DFT results

Calculations on monoclinic HfZrS4 in C2/m, monoclinic with r2SCAN+D3(BJ) yield a mean spacing of the layers of 5.850 Å. With PBE+D3(BJ), we obtain for monoclinic TlGa3Ge4Te4 in Cm, monoclinic a mean spacing of the layers of 11.68 Å. With r2SCAN+D3(BJ), we obtain for monoclinic NbWS2Te2 in Cm, monoclinic a mean spacing of the layers of 6.417 Å. Calculations on monoclinic Bi5SbSeTe8 in Cm, monoclinic with PBE+D3(BJ) yield a mean spacing of the layers of 10.00 Å. With r2SCAN+D3(BJ), we obtain for monoclinic In3GaSe3S in Pm, monoclinic a mean spacing of the layers of 8.261 Å. With PBE+D3(BJ), we obtain for ZrSnS2Se2 in P2/m a mean spacing of the layers of 5.857 Å. Calculations on monoclinic LiFeI4 in C2/m, monoclinic with rev-vdW-DF2 yield a mean spacing of the layers of 6.591 Å. Calculations on monoclinic InGa5Te5Se in Cm, monoclinic with PBE+D3(BJ) yield a mean spacing of the layers of 7.333 Å. With rev-vdW-DF2, we obtain for monoclinic Sc4SeTe5 in Cm, monoclinic a mean spacing of the layers of 9.915 Å. Calculations on monoclinic MoWTe4 in C2/m, monoclinic with rev-vdW-DF2 yield a mean spacing of the layers of 7.040 Å. With r2SCAN+D3(BJ), we obtain for monoclinic NbOI2 in C2, monoclinic a mean spacing of the layers of 7.426 Å. Calculations on monoclinic WMoS4 in C2/m, monoclinic with PBE+D3(BJ) yield a mean spacing of the layers of 6.046 Å. Calculations on monoclinic NbCoTe2 in P21/c, monoclinic with PBE+D3(BJ) yield a mean spacing of the layers of 7.090 Å. With PBE+D3(BJ), we obtain for monoclinic SnSSe in C2/m, monoclinic a mean spacing of the layers of 5.915 Å. Calculations on monoclinic SbGaSe2Te in Cm, monoclinic with PBE+D3(BJ) yield a mean spacing of the layers of 9.312 Å. Calculations on monoclinic InBr3 in C2/m, monoclinic with PBE+D3(BJ) yield a mean spacing of the layers of 6.350 Å. With PBE+D3(BJ), we obtain for HfSnS2Se2 in Pm a mean spacing of the layers of 5.937 Å. With rVV10, we obtain for monoclinic SnGe3S2Se2 in Pm, monoclinic a mean spacing of the layers of 5.577 Å. With PBE+D3(BJ), we obtain for MoSeTe in Pm a mean spacing of the layers of 13.07 Å. With PBE+D3(BJ), we obtain for monoclinic YNbSe4 in P2/m, monoclinic a mean spacing of the layers of 5.885 Å. With r2SCAN+D3(BJ), we obtain for monoclinic In5GaSe6 in Cm, monoclinic a mean spacing of the layers of 8.388 Å. Calculations on Ga4Se3S in Cm with r2SCAN+D3(BJ) yield a mean spacing of the layers of 7.958 Å. With PBE+D3(BJ), we obtain for monoclinic Mo2TeS3 in Cm, monoclinic a mean spacing of the layers of 6.333 Å. Calculations on a freestanding sheet of triclinic AuH4CoO4 in P-1, triclinic (2 layers) with rVV10 (remark: doubtful: the cells may differ in a second way, such as a distortion that only some of them made, so their differences needn't come from the stated change) yield a mean spacing of the layers of 4.851 Å. Calculations on monoclinic SnPtS2Se2 in C2/m, monoclinic with PBE+D3(BJ) yield a mean spacing of the layers of 5.319 Å. With PBE+D3(BJ), we obtain for monoclinic HfZrTi2Se8 in P2/m, monoclinic a mean spacing of the layers of 5.933 Å. With PBE+D3(BJ), we obtain for MoSTe in Cm a mean spacing of the layers of 6.612 Å. With PBE+D3(BJ), we obtain for monoclinic Hf3TaSe8 in C2/m, monoclinic a mean spacing of the layers of 6.086 Å. Calculations on monoclinic VSnSe4 in C2/m, monoclinic with PBE+D3(BJ) yield a mean spacing of the layers of 5.630 Å. Calculations on MnNiCl2I2 in Cm with rev-vdW-DF2 yield a mean spacing of the layers of 6.192 Å. With PBE+D3(BJ), we obtain for monoclinic BiSb3Se3Te3 in Cm, monoclinic a mean spacing of the layers of 9.749 Å. With PBE+D3(BJ), we obtain for TiZrPTe2 in C2/m a mean spacing of the layers of 9.455 Å.